Computed values

the transformation of HF plus Si(OH)(GeH3)(SiH3)2 into SiF(OH)(SiH3)2 plus GeH4 under aqueous conditions (solutes in molecular (undissociated) form, 1 M in pure water, implicit solvation only) was studied in ωB97M-V/C-PCM//B3LYP-D4 (remark: checked against only a few measurements), where its G(products) − G(reactants) at 25 °C equals -118.3 kJ mol⁻¹.
As on Si's site next to interstitial O in alpha-quartz SiO2 (space group P3221) (charge -1, C1 symmetry, atom: the defect's O, with 1 Si and 1 As as neighbours) was studied in r2SCAN, where its bond angle θ(Si-O-As) equals 101 deg.
the gas-phase dissociation of the loosely bound W(CO)5(N2)⁻ complex into W(CO)5⁻ and N2 was studied in ωB97M-V//ωB97X-D3(BJ) (remark: not checked against measurements), where its energy change on dissociation at 0 K equals 0.04 eV.
Within PBEsol + defect scattering theory, the point defect Ti_{Cu} in tetragonal Al2Cu (space group I4/mcm) (remark: not checked against measurements) is found to have an orientationally averaged specific residual resistivity (dilute limit) of 14.3 μΩ cm per at.%.
Within r²SCAN+rVV10, polar orthorhombic (Pca21) HfO2 with Cd on 9.38% of the cation sites and compensating vacancies on 4.69% of the O sites (stress-free, one quasi-random Hf29Cd3O61 cell, single domain, axis 1 the long one and 3 along the polarization as counted from fluorite) (remark: not checked against measurements) is found to have a piezoelectric stress constant e33 of -1.14 C/m2, a piezoelectric stress constant e31 of -0.02 C/m2, a piezoelectric stress constant e32 of -1.51 C/m2, a piezoelectric stress constant e15 of 0.52 C/m2 and a piezoelectric stress constant e24 of 0.70 C/m2.
Within r2SCAN, copper substituting for nickel at the Σ9 (221)[1-10] symmetric tilt grain boundary in CsCl-type NiAl (solute on the Ni site 2.7 Å away from the interface plane, boundary area of 0.74 nm² per solute atom) (remark: not checked against measurements) is found to have an impurity segregation energy with respect to a substitutional lattice site in bulk NiAl (negative if bound) of -0.11 eV.
the gas-phase dissociation acnac⁺ (rearranged) → CH3C(O)CHC(CH3)NCH2 + H⁺ (parent molecule: the neutral radical of the 4-methylamino-3-penten-2-onato ligand) was studied in ωB97M-V//ωB97X-D3(BJ) (remark: not checked against measurements), where its energy change on dissociation at 0 K equals 9.38 eV.
Within transition-state theory on r²SCAN+rVV10, a single Ag adatom on W(110) (remark: this method missed its lab check on barriers) is found to have a single-path hopping rate in the most favourable direction at 25 °C of 1.2e+08 s⁻¹, a single-path hopping rate in the most favourable direction at 100 °C of 6.3e+08 s⁻¹, a single-path hopping rate in the most favourable direction at 250 °C of 4.3e+09 s⁻¹ and a single-path hopping rate in the most favourable direction at 400 °C of 1.2e+10 s⁻¹.
A freestanding [111]-oriented nanowire, 0.56 nm in diameter, of cubic Rh (space group Fm-3m) (12 atoms per period) was studied in r2SCAN (remark: not checked against measurements; magnetic here, unlike the bulk, perhaps spuriously), where its formation energy per atom relative to the parent bulk crystal at 0 K equals 1.624 eV per atom and its effective surface energy γ_eff at 0 K (excess energy per nominal area) equals 2.67 J/m2.
Within transition-state theory on r²SCAN on r²SCAN+rVV10 geometries, one NH3 molecule in non-crystalline sp² BN (remark: not checked against measurements; the glass is a bond-switching model; may hold only below about 10^-11 Pa; for the intact gas, which may also react with the glass; uncertain by an order of magnitude or more; a real film may be far more permeable; in some cells a lower path may be missing, or the barrier is only a lower bound for its path, or one of the path's saddles is unconfirmed, so the barrier may be too low) is found to have a decadic logarithm of the gas permeability coefficient in mol/(m s Pa), low-concentration limit, 25 °C, median of 5 model cells of -63.7.
Within HSE06, orthorhombic Au3KSn3 (space group Pmmn) (r2SCAN-optimized geometry with lattice parameters a < b < c) is found to have a (ρ₀λ)_a, constant mean free path of 17.2 ×10⁻¹⁶ Ω m², a product of bulk resistivity and electron mean free path for current along b, with constant mean free path of 25.3 ×10⁻¹⁶ Ω m², a c-axis ρ₀λ figure of merit in the constant-mean-free-path approximation of 19.1 ×10⁻¹⁶ Ω m² and a ratio λ/⟨σ⟩ of mean free path to direction-averaged conductivity (constant λ) of 20.0 ×10⁻¹⁶ Ω m².
Within HSE06, interstitial Ru in hexagonal La2O3 (space group P-3m1) (remark: a lower state may be missing; less sure for a partly filled d or f shell; r2SCAN misplaces the host's 4f levels; an unsure finite-size correction; the host's gap may be too narrow; this method missed its lab check) is found to have a (5+/4+) charge transition level above the VBM of 0.84 eV and a (5+/4+) charge transition level below the CBM of 4.43 eV.